First-principles data

Q: What does r2SCAN with spin–orbit coupling give for tetragonal Ba₂Zn₃As₂O₂ in I4/mmm, no. 139 (remark: The undoped crystal's own electrons and holes change the coefficient by 10 μV/K or more up to 10¹⁸ per cm³ at 600 K and up to 10¹⁹ at 900 K, and the second set's often at heavier doping and lower temperature too. Those values, of which some even have their sign reversed, hang on the gap, and on giving electrons and holes the same relaxation time. r2SCAN usually makes a gap too narrow. HSE06 gives these bands a gap of 0.96 eV)?
A: The intrinsic electrical conductivity divided by the relaxation time at 300 K is 3.4e-05 ×10¹⁸ per Ω m s, the intrinsic electrical conductivity divided by the relaxation time at 600 K is 0.022 ×10¹⁸ per Ω m s and the intrinsic electrical conductivity divided by the relaxation time at 900 K is 0.26 ×10¹⁸ per Ω m s.

Q: What does HSE06 with spin–orbit coupling give for monoclinic HgCd₂S₃ in Cc, no. 9?
A: The intrinsic conductivity per unit relaxation time (σ/τ) along the best-conducting principal axis at T = 900 K is 0.00059 ×10¹⁸ per Ω m s, the σ_2/τ (undoped, 900 K) is 0.00058 ×10¹⁸ per Ω m s and the undoped σ/τ along the least conducting axis at 900 K is 0.00058 ×10¹⁸ per Ω m s.

Q: What does r2SCAN with spin–orbit coupling give for monoclinic AuSn₂As₃ in Cc, no. 9 (remark: The undoped crystal's own electrons and holes change the coefficient by 10 μV/K or more up to 10²⁰ per cm³ at 300 K, up to 10²⁰ at 600 K and up to 10²¹ at 900 K, and the second set's often at heavier doping and lower temperature too. Those values, of which some even have their sign reversed, hang on the overlap, and on giving electrons and holes the same relaxation time. r2SCAN can close a real gap. HSE06 gives these bands no gap)?
A: The intrinsic conductivity per unit relaxation time (σ/τ) along the best-conducting principal axis at T = 300 K is 56 ×10¹⁸ per Ω m s, the intrinsic conductivity per unit relaxation time (σ/τ) along the best-conducting principal axis at T = 600 K is 59 ×10¹⁸ per Ω m s, the intrinsic conductivity per unit relaxation time (σ/τ) along the best-conducting principal axis at T = 900 K is 66 ×10¹⁸ per Ω m s, the σ_2/τ (undoped, 300 K) is 27 ×10¹⁸ per Ω m s, the σ_2/τ (undoped, 600 K) is 31 ×10¹⁸ per Ω m s and the σ_2/τ (undoped, 900 K) is 37 ×10¹⁸ per Ω m s.

Q: What does r2SCAN with spin–orbit coupling give for trigonal Mo₃Se₄S₂ in P3m1, no. 156 (remark: The undoped crystal's own electrons and holes change the coefficient by 10 μV/K or more up to 10¹⁸ per cm³ at 600 K and up to 10¹⁹ at 900 K, and the second set's often at heavier doping and lower temperature too. Those values, of which some even have their sign reversed, hang on the gap, and on giving electrons and holes the same relaxation time. r2SCAN usually makes a gap too narrow. HSE06 gives these bands a gap of 0.83 eV)?
A: The undoped conductivity σ along lattice vector a divided by scattering time τ at 300 K is 0.00011 ×10¹⁸ per Ω m s, the undoped conductivity σ along lattice vector a divided by scattering time τ at 600 K is 0.048 ×10¹⁸ per Ω m s, the undoped conductivity σ along lattice vector a divided by scattering time τ at 900 K is 0.46 ×10¹⁸ per Ω m s, the intrinsic c-axis conductivity normalised by the relaxation time τ at 300 K is 1.3e-05 ×10¹⁸ per Ω m s, the intrinsic c-axis conductivity normalised by the relaxation time τ at 600 K is 0.0028 ×10¹⁸ per Ω m s and the intrinsic c-axis conductivity normalised by the relaxation time τ at 900 K is 0.022 ×10¹⁸ per Ω m s.

Task: estimate the r2SCAN with spin–orbit coupling result for orthorhombic AgTaS₃ in Cmcm, no. 63 (remark: The undoped crystal's own electrons and holes change the coefficient by 10 μV/K or more up to 10¹⁹ per cm³ at 300 K, up to 10²⁰ at 600 K and up to 10²⁰ at 900 K, and the second set's often at heavier doping and lower temperature too. Those values hang on the gap, and on giving electrons and holes the same relaxation time. r2SCAN usually makes a gap too narrow. HSE06 gives these bands a gap of 0.41 eV).
Answer: intrinsic c-axis conductivity normalised by the relaxation time τ at 300 K 1.4 ×10¹⁸ per Ω m s, intrinsic c-axis conductivity normalised by the relaxation time τ at 600 K 4.1 ×10¹⁸ per Ω m s and intrinsic c-axis conductivity normalised by the relaxation time τ at 900 K 7.5 ×10¹⁸ per Ω m s

Q: What does r2SCAN with spin–orbit coupling give for rock-salt GeSe in Fm3̄m, no. 225 (remark: The undoped crystal's own electrons and holes change the coefficient by 10 μV/K or more up to 10¹⁸ per cm³ at 300 K, up to 10¹⁹ at 600 K and up to 10¹⁹ at 900 K, and the second set's often at heavier doping and lower temperature too. Those values hang on the gap, and on giving electrons and holes the same relaxation time. r2SCAN usually makes a gap too narrow. HSE06 gives these bands a gap of 0.14 eV)?
A: The intrinsic electrical conductivity divided by the relaxation time at 300 K is 0.86 ×10¹⁸ per Ω m s, the intrinsic electrical conductivity divided by the relaxation time at 600 K is 3.4 ×10¹⁸ per Ω m s and the intrinsic electrical conductivity divided by the relaxation time at 900 K is 7.8 ×10¹⁸ per Ω m s.

Task: estimate the HSE06 with spin–orbit coupling result for tetragonal Cu₂MgSnTe₄ in I4̄2m, no. 121.
Answer: intrinsic electrical conductivity divided by the relaxation time at 600 K 0.0036 ×10¹⁸ per Ω m s and intrinsic electrical conductivity divided by the relaxation time at 900 K 0.074 ×10¹⁸ per Ω m s

Q: What does HSE06 with spin–orbit coupling give for tetragonal CuGa₃As₂Se₂ in P4̄m2, no. 115?
A: The undoped conductivity σ along lattice vector a divided by scattering time τ at 600 K is 0.00046 ×10¹⁸ per Ω m s, the undoped conductivity σ along lattice vector a divided by scattering time τ at 900 K is 0.018 ×10¹⁸ per Ω m s, the intrinsic c-axis conductivity normalised by the relaxation time τ at 600 K is 0.00042 ×10¹⁸ per Ω m s and the intrinsic c-axis conductivity normalised by the relaxation time τ at 900 K is 0.016 ×10¹⁸ per Ω m s.

Q: What does r2SCAN with spin–orbit coupling give for trigonal HgAs₂ in P3̄m1, no. 164 (remark: The undoped crystal's own electrons and holes change the coefficient by 10 μV/K or more up to 10¹⁸ per cm³ at 300 K, up to 10¹⁹ at 600 K and up to 10²⁰ at 900 K, and the second set's often at heavier doping and lower temperature too. Those values, of which some even have their sign reversed, hang on the gap, and on giving electrons and holes the same relaxation time. r2SCAN usually makes a gap too narrow. HSE06 gives these bands a gap of 0.26 eV)?
A: The intrinsic electrical conductivity divided by the relaxation time at 300 K is 0.13 ×10¹⁸ per Ω m s, the intrinsic electrical conductivity divided by the relaxation time at 600 K is 1.9 ×10¹⁸ per Ω m s and the intrinsic electrical conductivity divided by the relaxation time at 900 K is 5.9 ×10¹⁸ per Ω m s.

Task: estimate the r2SCAN with spin–orbit coupling result for monoclinic Ag₂MgSiSe₃S in Cm, no. 8.
Answer: intrinsic electrical conductivity divided by the relaxation time at 900 K 0.0018 ×10¹⁸ per Ω m s

Q: What does r2SCAN with spin–orbit coupling give for NbSe2Br2 in P-1 (remark: The undoped crystal's own electrons and holes change the coefficient by 10 μV/K or more up to 10¹⁸ per cm³ at 900 K, and the second set's often at heavier doping and lower temperature too. Those values hang on the gap, and on giving electrons and holes the same relaxation time. r2SCAN usually makes a gap too narrow. HSE06 gives these bands a gap of 1.84 eV)?
A: The intrinsic conductivity per unit relaxation time (σ/τ) along the best-conducting principal axis at T = 600 K is 0.00020 ×10¹⁸ per Ω m s, the intrinsic conductivity per unit relaxation time (σ/τ) along the best-conducting principal axis at T = 900 K is 0.014 ×10¹⁸ per Ω m s, the σ_2/τ (undoped, 600 K) is 0.00012 ×10¹⁸ per Ω m s, the σ_2/τ (undoped, 900 K) is 0.0080 ×10¹⁸ per Ω m s, the undoped σ/τ along the least conducting axis at 600 K is 6e-05 ×10¹⁸ per Ω m s and the undoped σ/τ along the least conducting axis at 900 K is 0.0041 ×10¹⁸ per Ω m s.

Q: What does r2SCAN with spin–orbit coupling give for tetragonal Ta₂Co₂AlSb in I4̄2d, no. 122 (remark: The undoped crystal's own electrons and holes change the coefficient by 10 μV/K or more up to 10¹⁹ per cm³ at 900 K, and the second set's often at heavier doping and lower temperature too. Those values hang on the gap, and on giving electrons and holes the same relaxation time. HSE06 gives these bands a gap of 1.31 eV)?
A: The undoped conductivity σ along lattice vector a divided by scattering time τ at 600 K is 0.00035 ×10¹⁸ per Ω m s, the undoped conductivity σ along lattice vector a divided by scattering time τ at 900 K is 0.022 ×10¹⁸ per Ω m s, the intrinsic c-axis conductivity normalised by the relaxation time τ at 600 K is 0.00026 ×10¹⁸ per Ω m s and the intrinsic c-axis conductivity normalised by the relaxation time τ at 900 K is 0.016 ×10¹⁸ per Ω m s.